Computed values

BaInAl (No. 139) | vdW-DF3-opt2 (remark: without LO-TO splitting) | highest phonon wavenumber at q = 0 (without LO–TO splitting) 197 cm-1
ordered AlP0.4As0.2Sb0.4 (No. 160), using the Ga5P2AsSb2 cell parameters | MACE-MPA-0 (machine-learned potential) (remark: without LO-TO splitting) | highest phonon wavenumber at q = 0 (without LO–TO splitting) 413 cm-1
Ti2Se3 (No. 167), +1% isotropic strain within the (0001) plane | HISS (remark: without LO-TO splitting) | highest phonon wavenumber at q = 0 (without LO–TO splitting) 389 cm-1
Sc2S2Se (No. 71) | LDA (remark: without LO-TO splitting) | highest phonon wavenumber at q = 0 (without LO–TO splitting) 339 cm-1
Cu2CdGeSSe3 (No. 8) | GGA-PBEsol (remark: without LO-TO splitting) | highest phonon wavenumber at q = 0 (without LO–TO splitting) 333 cm-1
BaSrScTaO6 (No. 8) | MACE-MPA-0+D3(BJ) (machine-learned potential) (remark: without LO-TO splitting) | highest phonon wavenumber at q = 0 (without LO–TO splitting) 802 cm-1
Ba2LaNbO6 (No. 148), under biaxial strain of +1.6% in the (0001) plane, other dimensions fixed | r²SCAN (remark: without LO-TO splitting) | highest phonon wavenumber at q = 0 (without LO–TO splitting) 736 cm-1
CuAuSn (I4/mmm), +0.5% biaxial strain in the (001) plane | GGA-PBEsol (remark: without LO-TO splitting) | highest phonon wavenumber at q = 0 (without LO–TO splitting) 182 cm-1
TaNiSi (No. 189) | GGA-PBEsol (remark: without LO-TO splitting) | highest phonon wavenumber at q = 0 (without LO–TO splitting) 435 cm-1
Ta5Pd (No. 65) | MACE-MPA-0 (machine-learned potential) (remark: without LO-TO splitting) | highest phonon wavenumber at q = 0 (without LO–TO splitting) 158 cm-1
Mo2Pd5Ir (No. 38), under +1.12% shear between [100] and [001] | SevenNet-0 (machine-learned potential) (remark: without LO-TO splitting) | highest phonon wavenumber at q = 0 (without LO–TO splitting) 201 cm-1
Ag2O3 (No. 43) | r²SCAN (remark: without LO-TO splitting) | highest phonon wavenumber at q = 0 (without LO–TO splitting) 579 cm-1